Calculated properties

compound & space group & case & functional & remark & result \\
\hline
GdAu2 & P6/mmm & at 3 GPa & DFT-PBEsol & - & magnetic moment per atom 2.38 μ_B/atom \\
Li$_2$MnF$_6$ (lithium manganese fluoride) & P-31m & - & HSE03 & - & computed energy gap 4.53 eV \\
MgSn5O6 & P4mm & -1.5% biaxial strain in the (001) plane & r2SCAN+D3(BJ) & doubtful & hole effective mass (harmonic mean over directions) 1.046 m0 \\
pyrite-type RhSe$_2$ & Pa-3 & - & DFT-PBE & without LO-TO splitting & maximum zone-center phonon frequency (no LO-TO splitting) 216 cm^-1 \\